DFT results

[MS-PBEl] IrB2 (#59), (001) surface, 8.0 Å thick film: density of states within about 0.2 eV of the Fermi level = 0.395 states/eV per atom
[HISS] PtTa2Se6 (#12), free-standing 2D crystal, 1L: density of states within about 0.2 eV of the Fermi level = 0.121 states/eV per atom